Task: estimate the r2SCAN+rVV10 result for an unsupported 2-cation-layer ZrO2 (001) slab cleaved from the monoclinic P21/c phase (clean surface) (remark: not checked against measurements; it may have no barrier to the lower form; only metastable).
Answer: surface energy γ (mean of both faces) 2.02 J m-2, energy difference E − E_m (m: bulk monoclinic P21/c phase) 1693.7 meV per cation, relative energy (vs. this slab's lowest-energy structure found) 361 meV per cation and size of the vacuum-level shift from one face to the other 0.02 eV

Task: estimate the PBEsol on r2SCAN+rVV10 geometries result for a vacuum-separated HfO2 (111) slab containing 5 cation planes and constructed from the non-centrosymmetric orthorhombic structure (space group Pca2_1) (c as polar axis, F⁻ bound to the positive polar surface and F on O sites of the negative one, areal density 1 per 45 Å² each) (remark: not checked against measurements).
Answer: surface energy γ (mean of both faces, relative to the crystal and free HF and H2O at 0 K) 0.85 J m-2, formation energy relative to bulk monoclinic P21/c and gas-phase HF and H2O at 0 K 297.4 meV per cation, energy of the parent bulk crystal relative to the bulk monoclinic (P21/c) phase 60.0 meV per cation, ΔE_rxn per surface charge pair for bare slab + HF → modified slab + H2O -3.225 eV and vacuum level difference between the polar faces (positive minus negative) 0.59 eV

Q: What does r2SCAN+rVV10 give for a free-standing (001) film of 6 cation layers cut from non-polar orthorhombic (Pbcn) Hf0.5Zr0.5O2 (indexed on a 5.0 × 5.7 × 5.2 Å cell, Hf and Zr in alternate planes, with 2 H2O taken up on each face per 28 Å² cell) (remark: this method missed its lab check)?
A: The surface energy γ (mean of both faces, relative to the crystal and free H2O at 0 K) is -0.21 J m-2 and the E_ads per H2O on the clean slab (negative if exothermic) is -1.888 eV.